Calculated properties

formula; symmetry; case; method; result
CoPt2; I4/mmm, #139; using the CoCu2 cell parameters; r2SCAN meta-GGA; "DOS near EF (about ±0.2 eV) 0.645 states/eV per atom; mean carrier speed at the Fermi energy 6.099 10⁵ m/s; spin polarization ratio near the Fermi energy -37.01 %; largest local magnetic moment (spin contribution) 1.862 μB"
Rh5Al3; Cmmm, #65; -; MACE-MPA-0 (machine-learned potential); average volume per atom 14 Å³/atom